First-principles data

hydroxylated α-Al2O3(1-102), with 4.1 terminal OH and 4.1 bridging OH per nm², after adsorbing 0.8 HF per nm², surface area of 1.22 nm² per cell by r2SCAN+rVV10 (remark: the starting surface has a lower form) => highest occupied level of the slab's upper half (relative to vacuum) -6.55 eV, lowest unoccupied level of the slab's upper half (relative to vacuum) -1.24 eV
a rearranged form of fluorinated hexagonal La2O3(0001), with F, after adsorbing 5.0 HF per nm², 1.20 nm² cell by HSE06//r2SCAN+rVV10 (remark: a rebuilt layer, which a real surface needn't reach) => highest occupied level of the slab's upper half (relative to vacuum) -6.57 eV, lowest unoccupied level of the slab's upper half (relative to vacuum) -0.74 eV
21.7 O per nm² adsorbed on fully Cl-capped Ge(111) (one Cl on every topmost Ge), surface area of 1.25 nm² per cell by HSE06//r2SCAN+rVV10 (remark: a rebuilt layer, which a real surface needn't reach; r2SCAN+rVV10 missed its lab check on level shifts) => highest occupied level of the slab's upper half (relative to vacuum) -6.60 eV, lowest unoccupied level of the slab's upper half (relative to vacuum) -3.92 eV
α-quartz SiO2(10-10) with 7.6 vicinal silanols per nm², after replacing 5.3 OH per nm² by Cl, 1.31 nm² cell by r2SCAN+rVV10 => highest occupied level of the slab's upper half (relative to vacuum) -8.18 eV, lowest unoccupied level of the slab's upper half (relative to vacuum) -1.41 eV